DFT results

At the r²SCAN level, a (111)-oriented surface of Hf2ZnGe2As2 (space group P-4m2, tetragonal) shows a workfunction of 4.30 eV.

According to r2SCAN+rVV10, harmonic, Na2N (space group I4/mmm, tetragonal) has a r2SCAN-calculated lowest optical vibrational frequency at Γ (minus sign for imaginary modes) of 35 1/cm, a r2SCAN frequency of the highest-lying Γ phonon before the LO-TO correction of 1751 1/cm, a lowest cell-doubling phonon frequency (r2SCAN, negative if imaginary) of -42 1/cm, a r2SCAN+vdW most imaginary phonon frequency (negative, or 0 if there are no imaginary modes) of -42 1/cm and an upper limit of the r2SCAN phonon spectrum of 1752 1/cm.

At the HSE06 level, Sc2HfO5 (space group C2/m, monoclinic) shows a calculated VBM–CBM gap of 5.37 eV.

According to r²SCAN, a (01-12)-oriented surface of SnGeTe2 (space group R3m, rhombohedral) has a surface energy γ of 0.23 J m⁻².